1. Pb4GeTe5 (R-3m), (11-20) surface, 8.9 Å film: HLE16 E_vac − E_CBM 4.28 eV
2. NiSiP2 (P-4m2), neutral P vacancy, 32-atom cell, from the pure elements: DFT-PBEsol formation energy E_f 2.66 eV
3. LiCl2 (lithium chloride) (No. 2), (100) surface, film thickness 10.5 Å: SG4 E_vac − E_CBM 4.16 eV
4. MnFe6Ge (manganese iron germanide) (No. 187), Cr substituting for Fe (site 2 of 2), 1/18 substitution: DFT-PBEsol (remark: doubtful) unit-cell parameter a 4.985 Å, c 4.011 Å, avg. dopant–NN distance (12 neighbors) 2.483 Å, volumetric strain based on volume per atom 0.924 %
5. B8 aluminum phosphide: DFT-r2SCAN V/N 15.9 Å³ per atom
6. Cu2AlBSe4 (I-4): DFT-PBEsol V/N 18.8 Å³ per atom
7. Hf-Zr-Rh compound Hf4ZrRh (No. 123): PBEsol+DMFT maximum long-time d-shell magnetic moment in the paramagnetic phase 0.058 Bohr magnetons, largest instantaneous d-shell moment m_inst 1.224 Bohr magnetons
8. Ba2HfSe4 (barium hafnium selenide) (No. 11), neutral vacant Se site (site 1 of 3), 28-atom supercell, elemental reference states: PET-OMat-S (machine-learned potential) formation energy E_f 4.29 eV
9. Hf-Pt-Ni-Al compound Hf3Pt2NiAl3 (No. 189), (10-10) surface, film thickness 6.1 Å: DFT-PBEsol work function Φ 4.10 eV
10. Co-Pd-Ni compound Co2Pd3Ni2 (No. 160): EAM (force field) elastic stiffness constant C44 53.34 GPa, Poisson's ratio (Hill) 0.345, aggregate compressional wave velocity VP 4.925 km/s, speed of sound (shear waves, polycrystal) 2.396 km/s, Debye temperature from elastic constants 341.7 K
11. FeAlO4 (iron aluminum oxide) (No. 109): DFT-r2SCAN (remark: not the ground state) net magnetic moment μ 0.50 μ_B/atom
12. Si5Ge3C2 (No. 8): DFT-r2SCAN V/N 16.5 Å³ per atom
13. Nb-Pt-Ag-Pd compound NbPtAg3Pd (No. 6): DFT-PBEsol calculated energy band gap 0.00 eV
14. W-Pd-Pt compound W2Pd3Pt3 (No. 21): HSE03 electronic density of states near the Fermi level (within about 0.4 eV) 0.456 states/eV per atom
15. Ba2AuP (barium gold phosphide) (No. 160), (11-20) surface, film thickness 4.6 Å: BEEF-vdW (remark: doubtful: it includes the strain energy of another functional's geometry) surface energy 0.51 J m⁻²
16. Ru3Ga2Al, (010) film, about 13 Å thick ({110} on the underlying cubic axes), with Si for the outermost Ga: DFT-PBEsol work function Φ 4.86 eV
17. La2ScIr4Sb3 (C222), Pd substituting for Ir (site 1 of 3), 1 in 12: DFT-PBEsol electronic density of states near the Fermi level (within about 0.4 eV) 0.639 states/eV per atom
18. La3Se2S (No. 164), neutral vacant S site, 24-atom simulation cell: DFT-r2SCAN average outward relaxation of the first-neighbor shell around the defect 0.049 Å, maximum host-atom displacement Δr_max 0.050 Å
19. CaAg5F8 (I-4), Cu substituting for Ag (4-fold site), 1 in 10: DFT-HSE06 M_tot per cell 0.000 Bohr magnetons, highest spin moment of any atom 0.818 Bohr magnetons
20. LaRu2Si2N (No. 139): DFT-r2SCAN V/N 16.0 Å³ per atom
21. Sc2Ni2Si (Immm): DFT-r2SCAN calculated energy band gap 0.00 eV
22. Fe-Co-Ni compound FeCoNi2 (No. 164), (11-20) surface, film thickness 4.9 Å: DFT-PBEsol net magnetic moment μ 1.50 μ_B/atom
23. V-Mo-Ru compound V2MoRu3 (No. 123): mBEEF electronic density of states near the Fermi level (within about 0.4 eV) 1.035 states/eV per atom
24. V-Ir-Rh compound V6Ir3Rh (No. 38): MACE-MPA-0 (machine-learned potential) speed of sound (shear waves, polycrystal) 2.390 km/s, Debye temperature from elastic constants 335.7 K